When Ru₆Pt (C2/m, no. 12) is calculated with DFT-HSE06, the density of states within about 0.4 eV of the Fermi level is 0.789 states/eV per atom. When a Pb substitutional on Al (PbAl) (site 1 of 3) in Sr₂Ag₃ZnAl₄ (P-4m2, no. 115) (25% Pb) is calculated with DFT-HSE06, the density of states within about 0.4 eV of the Fermi level is 0.400 states/eV per atom. When La2IrRhP2O2 (P-4m2) is calculated with DFT-HSE06, the density of states within about 0.4 eV of the Fermi level is 0.315 states/eV per atom. We ran r2SCAN+rVV10 on C11b Cr₂Al and found that its density of states within about 0.4 eV of the Fermi level is 0.717 states/eV per atom. When Mg₄Pd₅Au₄ (C2/m, no. 12) is calculated with r2SCAN+rVV10, the density of states within about 0.4 eV of the Fermi level is 0.331 states/eV per atom. We ran r2SCAN+SOC on a Cl substitutional on B (ClB) (site 2 of 2) in rhombohedral molybdenum diboride (1 in 16) and found that its density of states within about 0.4 eV of the Fermi level is 0.273 states/eV per atom. When a neutral Mg-on-Co antisite in Mg2CoAl3 (P63/mmc) (36-atom cell) is calculated with DFT-HSE06, the density of states within about 0.4 eV of the Fermi level is 0.313 states/eV per atom. When a neutral Ca vacancy (VCa) (next to 3 Al, 6 Ca and 5 Mg) in Ca₃Mg₂Al (Cmmm, no. 65) (36-atom cell) is calculated with DFT-HSE06, the density of states within about 0.4 eV of the Fermi level is 0.590 states/eV per atom. We ran r2SCAN+SOC on a neutral La vacancy (VLa) (11-fold site) in La₂AgGa₂ (C2/m, no. 12) (30-atom cell) and found that its density of states within about 0.4 eV of the Fermi level is 0.735 states/eV per atom. We ran r2SCAN+SOC on a Pb substitutional on Si (PbSi) in CaIr₂Si (I4₁/amd, no. 141) (1 in 8) and found that its density of states within about 0.4 eV of the Fermi level is 0.434 states/eV per atom. When RuCo3Ge3Si (R3) is calculated with DFT (LDA), the density of states within about 0.4 eV of the Fermi level is 0.691 states/eV per atom, the spin polarisation near the Fermi level is -9.51 % and the largest spin moment on one atom is 0.153 μB. When BaMg₂Ge₂ (I4/mmm, no. 139) is calculated with DFT-r2SCAN, the density of states within about 0.4 eV of the Fermi level is 0.262 states/eV per atom.